Calculated properties

## LiF(100) surface, ligand transfer F* + SiI(CH3)3 → I* + SiF(CH3)3, which hands I to a top Li atom (originally bonded to 5 F), cell area 1.18 nm²
r2SCAN+rVV10 results
remark: the product has a lower form
length of the newly formed I-Li bond in the product: 2.71 Å